First-principles data

Ti$_{7}$C$_{2}$N$_{5}$ (C2/m, no. 12)
functional: PET-OMat-S (machine-learned potential)
wavenumber of the lowest-lying optical phonon at the Brillouin zone centre (negative if imaginary): 180.2 cm-1

Hg5Se2Te3 (C2)
functional: Stillinger-Weber (force field)
wavenumber of the lowest-lying optical phonon at the Brillouin zone centre (negative if imaginary): 53.11 cm-1

PdNiSi$_{2}$ (P2$_{1}$/m, no. 11)
functional: LDA
wavenumber of the lowest-lying optical phonon at the Brillouin zone centre (negative if imaginary): 131.1 cm-1

Pb$_{5}$S$_{4}$Se (R-3m, no. 166)
functional: GGA-PBEsol
wavenumber of the lowest-lying optical phonon at the Brillouin zone centre (negative if imaginary): 33.45 cm-1

Ta$_{2}$VW$_{3}$ (Cmmm, no. 65)
functional: PET-MAD-S 1.6 (machine-learned potential)
wavenumber of the lowest-lying optical phonon at the Brillouin zone centre (negative if imaginary): 51.30 cm-1

Ga3PAsSb (P3m1)
functional: PET-MAD-S 1.6+D3(BJ) (machine-learned potential)
wavenumber of the lowest-lying optical phonon at the Brillouin zone centre (negative if imaginary): 52.12 cm-1

Co$_{6}$Cu (R-3m, no. 166)
functional: EAM (force field)
wavenumber of the lowest-lying optical phonon at the Brillouin zone centre (negative if imaginary): 53.57 cm-1

MgNi2AgGe2 (Pmn21)
functional: PET-OMat-S (machine-learned potential)
wavenumber of the lowest-lying optical phonon at the Brillouin zone centre (negative if imaginary): 60.12 cm-1

InGaAlAs3 (Imm2)
functional: GGA-PBEsol
wavenumber of the lowest-lying optical phonon at the Brillouin zone centre (negative if imaginary): 56.28 cm-1

PtNiGeSi (Pmn2$_{1}$, no. 31)
functional: PET-OMat-S (machine-learned potential)
wavenumber of the lowest-lying optical phonon at the Brillouin zone centre (negative if imaginary): 67.17 cm-1

Co$_{3}$Ni$_{2}$ (C2/m, no. 12)
functional: PET-OMat-S (machine-learned potential)
wavenumber of the lowest-lying optical phonon at the Brillouin zone centre (negative if imaginary): 192.0 cm-1

TiSiO$_{4}$ (Cmmm, no. 65)
functional: rigid-ion Morse (force field)
wavenumber of the lowest-lying optical phonon at the Brillouin zone centre (negative if imaginary): 40.21 cm-1

Ti$_{3}$CoPd$_{2}$Ge$_{3}$ (Amm2, no. 38)
functional: GGA-PBE
wavenumber of the lowest-lying optical phonon at the Brillouin zone centre (negative if imaginary): 53.64 cm-1

RuNiSi4 (P4/mmm)
functional: GGA-PBEsol
wavenumber of the lowest-lying optical phonon at the Brillouin zone centre (negative if imaginary): 131.4 cm-1

BiSbSeTe2 (R3m)
functional: SevenNet-l3i5+D3(BJ) (machine-learned potential)
wavenumber of the lowest-lying optical phonon at the Brillouin zone centre (negative if imaginary): 39.62 cm-1

Sr$_{2}$HfSnO$_{6}$ (I4/m, no. 87)
functional: GGA-PBE
wavenumber of the lowest-lying optical phonon at the Brillouin zone centre (negative if imaginary): -76.38 cm-1

Pb$_{2}$Si$_{3}$C$_{5}$ (C2, no. 5)
functional: GGA-PBE
wavenumber of the lowest-lying optical phonon at the Brillouin zone centre (negative if imaginary): 116.5 cm-1

IrNiGeSi (Pmm2)
functional: MACE-MPA-0 (machine-learned potential)
wavenumber of the lowest-lying optical phonon at the Brillouin zone centre (negative if imaginary): 82.45 cm-1

MoFePtNi (P4mm, no. 99)
functional: GGA-PBE
wavenumber of the lowest-lying optical phonon at the Brillouin zone centre (negative if imaginary): 109.5 cm-1

CuGaS$_{2}$ (P3m1, no. 156)
functional: SevenNet-0 (machine-learned potential)
wavenumber of the lowest-lying optical phonon at the Brillouin zone centre (negative if imaginary): 65.17 cm-1

MnNiSeTe (P3m1)
functional: PET-OMat-S (machine-learned potential)
wavenumber of the lowest-lying optical phonon at the Brillouin zone centre (negative if imaginary): 95.89 cm-1

Pt$_{3}$Ag$_{2}$ (C2/m, no. 12)
functional: GGA-PBEsol
wavenumber of the lowest-lying optical phonon at the Brillouin zone centre (negative if imaginary): 96.32 cm-1

Al$_{5}$P$_{2}$As$_{3}$ (I-4m2, no. 119)
functional: GGA-PBEsol
wavenumber of the lowest-lying optical phonon at the Brillouin zone centre (negative if imaginary): 72.77 cm-1
average electronic part of the relative permittivity: 9.040
orientationally averaged refractive index in the long-wavelength limit: 3.007

HfTiCSi (Pmc2$_{1}$, no. 26)
functional: PET-MAD-S 1.6 (machine-learned potential)
wavenumber of the lowest-lying optical phonon at the Brillouin zone centre (negative if imaginary): 129.0 cm-1